{"compound": "InGaZnO₄ in a low-density amorphous state at 5.53 g/cm³", "system": "O atom (neighbours In at 2.06 Å (which has 6 O), In at 2.12 Å (5 O), In at 2.13 Å (6 O); 3.21 Å from the defect) at an O vacancy (charge +1; the missing O was bonded to 3 In and 1 Ga; nearest metals In at 1.7 Å, Ga at 2.0 Å, In at 2.5 Å, In at 2.5 Å and Zn at 3.3 Å)", "method": "r²SCAN", "remark": "not checked against measurements; a learned potential made the glass; this form is never the stable one in HSE06", "isotropic ¹⁷O hyperfine constant a_iso [MHz]": -37.7, "¹⁷O hyperfine principal value (smallest in magnitude) [MHz]": -28.2, "¹⁷O HFC tensor principal value of intermediate magnitude [MHz]": -28.5, "principal value of A(¹⁷O) with the largest magnitude [MHz]": -56.4}